{"compound": "USi3", "space_group": "Pm-3m", "system": "(001)-plane biaxial strain: +1.5%, cell clamped out of plane", "method": "r²SCAN", "lowest zone-center optical phonon frequency (negative if imaginary) [cm⁻¹]": 161.7}
{"compound": "TaNbN2", "space_group": "Pm", "system": "ordered Pm structure with 42% unlike-atom pairs", "method": "GGA-PBEsol", "DOS within ~0.4 eV of E_F [states/eV per atom]": 0.132, "energy relative to the Pmm2 ordering with 25% unlike pairs [meV atom⁻¹]": 0.592}
{"compound": "Ca2AgAuAs2", "space_group": "P-6m2", "method": "r²SCAN", "formation energy from the elements [eV per atom]": -0.93}
{"compound": "Be2HgZn2Se5", "space_group": "R3m", "method": "GGA-PBEsol", "harmonic mean of the directional hole effective masses [m_0]": 0.344}
{"compound": "CaBi2GeO6", "space_group": "R3", "method": "GGA-PBEsol", "formation energy from the elements [eV per atom]": -1.81}
{"compound": "Mn2Ga2Si", "space_group": "P-3m1", "method": "PBEsol+DMFT", "max. long-lived d moment (PM state) [μB]": 1.456, "largest unscreened (instantaneous) d-shell local moment [μB]": 2.346, "mass enhancement factor": 3.194}
{"compound": "Sr2VNbO6", "space_group": "C2/m", "system": "FM spin arrangement", "method": "r²SCAN", "magnetization M [μ_B/atom]": 0.20}
{"compound": "In7AsSb6", "space_group": "I-4m2", "method": "rev-vdW-DF2", "remark": "doubtful: it includes the strain energy of another functional's geometry", "formation energy from the elements [eV per atom]": -0.08}
{"compound": "AcAuTeO6", "space_group": "P312", "method": "rSCAN", "remark": "doubtful: it includes the strain energy of another functional's geometry", "formation energy from the elements [eV per atom]": -1.56}
{"compound": "CeNiMg3Al", "space_group": "Cmcm", "method": "r²SCAN", "DOS within ~0.4 eV of E_F [states/eV per atom]": 1.065, "spin polarisation of the electronic states near the Fermi level [%]": 37.12, "largest local magnetic moment (spin contribution) [μB]": 0.992}
{"compound": "UAgGa", "space_group": "P63/mmc", "method": "HSE", "DOS within ~0.2 eV of E_F [states/eV per atom]": 0.334, "spin polarisation of the electronic states near the Fermi level [%]": 0.18, "largest local magnetic moment (spin contribution) [μB]": 2.585}
{"compound": "CaCd2S3", "space_group": "C2/m", "method": "PET-OMat-S (machine-learned potential)", "bulk modulus B [GPa]": 63}
{"compound": "AgCuZn4", "space_group": "C2/m", "method": "GGA-PBEsol", "DOS within ~0.2 eV of E_F [states/eV per atom]": 0.204}
{"compound": "Ti2NbAl", "space_group": "P4/mmm", "method": "GGA-PBEsol", "atomic volume [Å^3/atom]": 16.4}
{"compound": "AgCu2VSe4", "space_group": "P-42m", "method": "GGA-PBEsol", "C33 [GPa]": 63.42, "C44 [GPa]": 11.90, "ν_VRH": 0.284, "longitudinal acoustic velocity (polycrystalline average) [km/s]": 3.274, "transverse sound velocity v_t of the polycrystalline aggregate [km/s]": 1.798, "Debye characteristic temperature from elastic data [K]": 209.9}
{"compound": "AlB2", "space_group": "P6/mmm", "system": "+3% uniaxial strain along [11-20]", "method": "HSE12s", "calculated band-gap energy [eV]": 0.00}